Calculated properties

## CsMoP₂O₇ (space group P2₁/c)
r2SCAN+U results
magnetization M: 0.0 μB per atom

## NbClF8 (space group Pcca)
r2SCAN+rVV10 results
electron density-of-states effective mass: 6.6 mₑ
effective density of states in the conduction band at 300 K: 4.3e+20 per cm³
gap to the next-higher conduction band: 0.00 eV
hole effective mass m_p*: 25 mₑ
valence band DOS mass: 17 mₑ
effective density of states for holes at T = 300 K: 1.8e+21 per cm³

## RuIr₃Cu₂B₃ (space group Amm2)
DFT-r2SCAN results
Ru 4d partial density of states at the Fermi level per eV per Ru atom: 1.12
Ir 5d partial density of states at the Fermi level per eV per Ir atom: 0.59
Cu 3d partial density of states at the Fermi level per eV per Cu atom: 0.15
B 2p partial density of states at the Fermi level per eV per B atom: 0.10

## MnNiRh2 (space group P4/mmm)
DFT-r2SCAN results
abs(C_Q) for Ni: 2.41 MHz
highest nuclear quadrupole resonance frequency of nickel: 1.21 MHz
rhodium electric field gradient (V_zz): -1.37 ×10²¹ V/m²
asymmetry parameter of the electric field gradient at Rh: 0.47

## Ca₂Pt₂AlSn₃ (space group Cm)
DFT-r2SCAN results
per-atom electron population of the occupied Sn(5p) states: 3.0
mean energy of the filled tin 5p states measured from the Fermi level: -3.37 eV

## LiCaUF₈ (space group I-4)
r2SCAN+U results
stiffness matrix element C11: 73.4 GPa
stiffness matrix element C12: 31.1 GPa
stiffness matrix element C13: 32.2 GPa
stiffness matrix element C33: 93.9 GPa
stiffness matrix element C44: 17.5 GPa
stiffness matrix element C66: 6.3 GPa

## AuGe₄Te₅ (space group I4/mmm)
r2SCAN+rVV10 results
mean energy of the filled tellurium 5s states measured from the Fermi level: -11.60 eV
per-atom electron population of the occupied Te(5p) states: 4.1
mean energy of the filled tellurium 5p states measured from the Fermi level: -3.32 eV

## NbCo₄Ga₃ (space group R-3m)
DFT-r2SCAN results
Nb 4d partial density of states at the Fermi level per eV per Nb atom: 0.42
Co 3d partial density of states at the Fermi level per eV per Co atom: 0.45
Ga 4s partial density of states at the Fermi level per eV per Ga atom: 0.028
Ga 4p partial density of states at the Fermi level per eV per Ga atom: 0.14

## Cs₃Bi₂UTe₆ (space group C2/m)
DFT-HSE06 results
calculated minimum direct band gap: 1.50 eV

## NdNiSb2 (space group P4/nmm)
DFT-r2SCAN results
wavelength of the dip in reflectivity: 560 nm
R_min at the reflectivity dip: 41 %

## Ca₅Al₅Sn (space group P-6m2)
DFT-r2SCAN results
reflectance at 450 nm: 56 %
reflectance at 550 nm: 59 %
reflectance at 633 nm: 54 %
reflectance at 650 nm: 54 %

## La₂PuS₃ (space group P-3m1)
DFT-r2SCAN results
formation energy from the elements: -2.3 eV atom⁻¹

## MgMnO₂ (space group Fd-3m)
r2SCAN+U results
electron density-of-states effective mass: 0.34 mₑ
effective density of states in the conduction band at 300 K: 5e+18 per cm³
gap to the next-higher conduction band in the same spin channel: 1.11 eV
hole effective mass m_p*: 2.5 mₑ
valence band DOS mass: 4.2 mₑ
effective density of states for holes at T = 300 K: 2.2e+20 per cm³

## TbNiNpO₆ (space group P-31c)
r2SCAN+U results
electron density-of-states effective mass: 43 mₑ
effective density of states in the conduction band at 300 K: 7.1e+21 per cm³
gap to the next-higher conduction band in the same spin channel: 0.02 eV
hole effective mass m_p*: 14 mₑ
valence band DOS mass: 18 mₑ
effective density of states for holes at T = 300 K: 1.9e+21 per cm³

## La₆ZnIn₂ (space group P-62m)
DFT-r2SCAN results
μ_0M_s: 0.015 T
spin polarization P at the Fermi energy: -1 %

## AuGaS₂ (space group R-3m)
DFT-r2SCAN results
valence-band separation E_v1 − E_v2: 0.84 eV